Calculated properties

CsRb2YI6 in R3, Te-for-I substitution (TeI) (site 1 of 2), 1 of 18 replaced by PET-OMat-S (machine-learned potential) => ΔE_sub 2.1 eV
TiPdGe in P31m, Pt-for-Ti substitution (PtTi), 1 of 9 replaced by MACE-MPA-0 (machine-learned potential) => ΔE_sub 0.9 eV
HfZr2CN2 in I4/mmm, P substituting for C, 1 in 5 by DFT (r2SCAN) => ΔE_sub 1.5 eV
zinc oxide (ZnO) in P3m1, Al-for-Zn substitution (AlZn) (site 4 of 5), 1 of 15 replaced by DFT (r2SCAN) => ΔE_sub -2.7 eV
ordered BaAg2Sb0.5As1.5 in C222, Pb-for-As substitution (PbAs) (5-fold site), 1 of 9 replaced by SevenNet-0 (machine-learned potential) => ΔE_sub 0.6 eV
MoRu4Al3 in I4/mmm, Ag-for-Ru substitution (AgRu), 1 of 16 replaced by DFT-PBEsol (remark: doubtful) => ΔE_sub 1.2 eV
La2PdCu3Al4 in C222, Fe-for-Cu substitution (FeCu) (4-fold site), 1 of 9 replaced by DFT (r2SCAN) (remark: doubtful: it includes the strain energy of another functional's geometry) => ΔE_sub 0.9 eV
Si2GeSn in P1, Sb substituting for Sn (next to 4 Si), 1 in 8 by DFT (LDA) (remark: doubtful: it includes the strain energy of another functional's geometry) => ΔE_sub 0.2 eV
SrBi2O6 in P-31m, vanadium-for-Bi substitution, 1 of 6 replaced by WC (remark: doubtful: it includes the strain energy of another functional's geometry) => ΔE_sub -4.7 eV
1T-hafnium disulfide, Mn-for-Hf substitution (MnHf), 1 of 9 replaced by PET-OMat-S (machine-learned potential) (remark: doubtful: it includes the strain energy of another functional's geometry) => ΔE_sub 3.5 eV
Ga2Al4N3P3 in P3m1, In substituting for Ga (4-fold site), 1 in 8 by DFT-PBEsol => ΔE_sub 1.2 eV
MgCd5S2Se4 in R3, Zn substituting for Cd (next to 1 S and 3 Se), 1 in 10 by DFT-PBEsol => ΔE_sub -0.2 eV
ScNbCo4 in F-43m, Zn-for-Co substitution (ZnCo), 1 of 16 replaced by MACE-MPA-0 (machine-learned potential) => ΔE_sub 0.3 eV
MnAl12 in Im-3, Ta-for-Mn substitution (TaMn), 1 of 4 replaced by DFT-PBEsol => ΔE_sub 0.5 eV
BaCu2P4 in Fddd, O-for-P substitution (OP), 1 of 24 replaced by SevenNet-l3i5 (machine-learned potential) => ΔE_sub -1.4 eV
Hg2ZnSe3 in P3m1, I-for-Se substitution (ISe) (next to 4 Hg), 1 of 12 replaced by PET-MAD-S 1.6+D3(BJ) (machine-learned potential) => ΔE_sub -0.2 eV
ordered Ga0.25Al0.75P0.5As0.5 in Cmm2, Ge-for-Ga substitution (GeGa), 1 of 4 replaced by PET-OMat-S (machine-learned potential) => ΔE_sub 1.0 eV
AgZn2GaSe4 in I-42m, Cl-for-Se substitution (ClSe), 1 of 16 replaced by DFT (r2SCAN) => ΔE_sub 1.0 eV
MgNi2O4 in Cmcm, Ge-for-Ni substitution (GeNi), 1 of 12 replaced by hybrid DFT (HSE06) (remark: doubtful: it includes the strain energy of another functional's geometry) => ΔE_sub -3.3 eV
SrAgTeF in P4/nmm, Bi-for-Te substitution (BiTe), 1 of 8 replaced by DFT (r2SCAN) => ΔE_sub 1.8 eV
ordered LaZn2Ga0.5Al1.5 in C222, Y-for-La substitution (YLa), 1 of 6 replaced by r2SCAN+SOC (remark: doubtful: it includes the strain energy of another functional's geometry) => ΔE_sub 0.4 eV
TaSi2 in P3212, Au substituting for Si, 1 in 18 by PET-MAD-S 1.6 (machine-learned potential) => ΔE_sub 1.7 eV
Zr5Ge3N in P63/mcm, B-for-N substitution (BN), 1 of 4 replaced by PET-OMat-S (machine-learned potential) => ΔE_sub 2.3 eV
iron digermanide (FeGe2) in I4/mcm, Os-for-Fe substitution (OsFe), 1 of 8 replaced by DFT (r2SCAN) (remark: doubtful) => ΔE_sub -0.2 eV
ordered In0.5Ga0.5S0.5Se0.5 in C2/m, Pb-for-Ga substitution (PbGa), 1 of 6 replaced by r2SCAN+rVV10 => ΔE_sub 0.9 eV
Ba6O5F in C2/m, As-for-O substitution (AsO) (site 2 of 3), 1 of 15 replaced by MACE-MPA-0 (machine-learned potential) => ΔE_sub 4.0 eV
AgCu19 in P-1, Ni substituting for Cu (site 9 of 10), 1 in 38 by DFT (r2SCAN) => ΔE_sub 0.1 eV
GeAs2Te4 in R-3m, P-for-Ge substitution (PGe), 1 of 4 replaced by optB88-vdW (remark: doubtful: it includes the strain energy of another functional's geometry) => ΔE_sub 1.1 eV
BaPtZn3 in I4mm, In-for-Zn substitution (InZn) (5-fold site), 1 of 15 replaced by DFT (r2SCAN) => ΔE_sub -0.2 eV
β-PdCu, Ti-for-Pd substitution (TiPd), 1 of 16 replaced by SevenNet-0 (machine-learned potential) => ΔE_sub -1.2 eV
Mg2SiO4 in Fd-3m, As substituting for Si, 1 in 8 by hybrid DFT (HSE06) (remark: doubtful: it includes the strain energy of another functional's geometry) => ΔE_sub 6.6 eV
Nb5CrCN5 in Pm, Ti-for-Nb substitution (TiNb) (site 2 of 5), 1 of 10 replaced by hybrid DFT (HSE06) (remark: not the ground state; doubtful: it includes the strain energy of another functional's geometry) => ΔE_sub -1.3 eV